Computed values

Task: estimate the CHGNet 0.3.0 (machine-learned potential) result for ZrN (space group P63/mmc) (-1% biaxial strain in the (0001) plane).
Answer: strain-induced change in total energy 3.057 meV/atom and mean in-plane stress (negative in compression) -3.580 GPa

Task: estimate the MACE-MPA-0 (machine-learned potential) result for HgAlGaS<sub>4</sub> (space group No. 3) (under +3% shear between [010] and [100]).
Answer: strain-induced change in total energy 2.059 meV/atom and tangential stress 0.930 GPa

Task: estimate the DFT-PBEsol result for HgZnSSe (space group No. 160) (-1.2% uniaxial deformation along [0001]).
Answer: strain-induced change in total energy 0.954 meV/atom and uniaxial stress σ (positive in tension) -0.989 GPa

Q: What does PET-OMAD-S (machine-learned potential) give for Co<sub>2</sub>NiSi<sub>6</sub> (space group No. 139) ((110) in-plane biaxial strain of +1.6%, no out-of-plane cell relaxation)?
A: The strain-induced change in total energy is 7.844 meV/atom and the mean in-plane stress (negative in compression) is 5.838 GPa.

Task: estimate the GFN1-xTB (tight binding) result for alpha-Si<sub>3</sub>N<sub>4</sub> (+2% equibiaxial strain in (0001)).
Answer: strain-induced change in total energy 9.734 meV/atom and mean in-plane stress (negative in compression) 6.829 GPa

Q: What does optB88-vdW give for MgHgI4 (space group P-4m2) (+1.5% biaxial strain in the (001) plane)?
A: The strain-induced change in total energy is 1.057 meV/atom and the mean in-plane stress (negative in compression) is 0.271 GPa.

Task: estimate the DFT-PBE result for In<sub>4</sub>GaSb<sub>5</sub> (space group No. 8) ((001) in-plane biaxial strain of +2.4%, no out-of-plane cell relaxation) (remark: doubtful).
Answer: strain-induced change in total energy 10.36 meV/atom

Task: estimate the DFT-PBEsol result for MgZn2O3 (space group P3m1) (+0.75% biaxial strain in the (0001) plane).
Answer: strain-induced change in total energy 0.785 meV/atom and mean in-plane stress (negative in compression) 1.533 GPa

Q: What does optB88-vdW give for SnSi<sub>2</sub>Ge<sub>3</sub> (space group No. 44) (-0.5% uniaxial deformation along [001])?
A: The strain-induced change in total energy is 0.153 meV/atom and the uniaxial stress σ (positive in tension) is -0.410 GPa.

Task: estimate the DFT-PBEsol result for PbCdSn<sub>2</sub>S<sub>4</sub> (space group No. 12) ((100) in-plane biaxial strain of -2.25%, no out-of-plane cell relaxation).
Answer: strain-induced change in total energy 11.03 meV/atom and mean in-plane stress (negative in compression) -3.399 GPa

Task: estimate the MACE-MPA-0+D3(BJ) (machine-learned potential) result for Y<sub>3</sub>Si<sub>6</sub>N<sub>11</sub> (space group No. 100) (+3% equibiaxial strain in (001)).
Answer: strain-induced change in total energy 22.77 meV/atom and mean in-plane stress (negative in compression) 9.881 GPa

Task: estimate the DFT-PBEsol result for CaCu<sub>2</sub>ZrS<sub>4</sub> (space group No. 7) (+1.2% equibiaxial strain in (100)).
Answer: strain-induced change in total energy 2.282 meV/atom and mean in-plane stress (negative in compression) 1.842 GPa

Q: What does PET-OMat-S (machine-learned potential) give for K<sub>2</sub>SnCl<sub>6</sub> (space group No. 14) ((010) in-plane biaxial strain of +2.4%, no out-of-plane cell relaxation)?
A: The strain-induced change in total energy is 1.890 meV/atom and the mean in-plane stress (negative in compression) is 0.380 GPa.

Q: What does PBE+D3(BJ) give for AgAlO<sub>2</sub> (space group No. 194) (+0.5% equibiaxial strain in (0001))?
A: The strain-induced change in total energy is 0.620 meV/atom and the mean in-plane stress (negative in compression) is 1.817 GPa.

Task: estimate the PET-OMat-S (machine-learned potential) result for PbSiC<sub>2</sub> (space group No. 156) (-1% equibiaxial strain in (0001)).
Answer: strain-induced change in total energy 2.967 meV/atom and mean in-plane stress (negative in compression) -3.277 GPa

Task: estimate the PET-OMat-S+D3(BJ) (machine-learned potential) result for InGaS<sub>2</sub> (space group No. 187) ((0001) in-plane biaxial strain of +2.25%, no out-of-plane cell relaxation).
Answer: strain-induced change in total energy 8.126 meV/atom and mean in-plane stress (negative in compression) 2.380 GPa